Calculated properties

HSE06 ΔSCF on r2SCAN+rVV10 geometries gives a surface Al atom (bonded to 5 O, and to N of the adsorbate; 1.9 Å below the adsorbate-free surface's top heavy atom) beside intact adsorbed HNMe2 on am-Al2O3 with a surface OH concentration of 7.2 per nm² (coverage 0.90 per nm²) (remark: one small patch, and a learned potential made the glass; the surface is metastable, as it has a lower form; its calibration, in a metal, may not carry over) an Al 2p3/2 BE (vs. E_vac of the adsorbate-free surface, one-point calibration to experiment) of 79.71 eV. PBEsol ΔSCF on r2SCAN+rVV10 geometries predicts that a surface Al atom (bonded to 6 Ru and 4 Al, and to Al of the adsorbate; 0.1 Å below the adsorbate-free surface's top heavy atom) beside intact adsorbed AlMeCl2 on clean (110)-oriented RuAl surface (coverage 1.00 per nm²) (remark: its lab check passed, but had no case like this; its calibration, in a metal, may not carry over; at best metastable, as a reacted form is lower) has an Al 2p3/2 binding energy (referenced to the Fermi level, calibrated to one measured line) of 71.84 eV. HSE06 ΔSCF on r2SCAN+rVV10 geometries gives an Al atom (in AlClH2N; bonded to N and Cl, and to 2 N of the surface) of the adsorbed product of the step N-AlMeCl* + NH3 → N-AlCl(NH2)* + CH4 (earlier: AlMe2Cl monomer binds at N-H and loses Me as CH4) on AlN(10-10), with one NH2 on each top Al and one H on each top N (coverage 1.08 per nm²) (remark: its lab check passed, but had no case like this; its calibration, in a metal, may not carry over; the product may have lower forms) an Al 2p3/2 BE (vs. E_vac of the adsorbate-free surface, one-point calibration to experiment) of 78.08 eV. r2SCAN ΔSCF on r2SCAN+rVV10 geometries gives an Al atom (bonded to 2 C and Cl, and to O of the surface) of intact adsorbed AlMe2Cl on α-cristobalite SiO2(101) slab with single (Q3) silanols at a coverage of 4.9 nm⁻² (coverage 0.61 per nm²) (remark: its lab check passed, but had no case like this; its calibration, in a metal, may not carry over) an Al 2p3/2 BE (vs. E_vac of the adsorbate-free surface, one-point calibration to experiment) of 79.24 eV.